{"formula": "(31-43) boundary between twin-related grains of close-packed hexagonal Hf", "xc": "PBEsol+SOC + Landauer transport", "remark": "the same calculation in r2SCAN missed its lab check; may depend on the cell's size", "RA product [fΩ m²]": 3.06, "⟨R⟩, average electron reflection probability [%]": 61.3, "areal Landauer conductance [×10¹⁵ S/m²]": 0.2004}
{"formula": "amorphous In-Ga-Zn oxide (In:Ga:Zn = 1:1:4)", "case": "O atom (bonded to 1 In and 3 Zn; 2.84 Å from the defect) at interstitial H (charge -1; as a hydroxyl; nearest metals Ga at 2.5 Å, Zn at 2.6 Å, Zn at 2.6 Å, In at 2.6 Å and Zn at 2.7 Å)", "xc": "HSE06 on r2SCAN geometries", "remark": "such values missed their lab check; a learned potential made the glass; it may ionize in a larger cell; metals trap two of the electrons, and in HSE06 such forms are almost never as stable as charge +1", "¹⁷O NMR quadrupolar coupling parameter C_Q [MHz]": 1.00}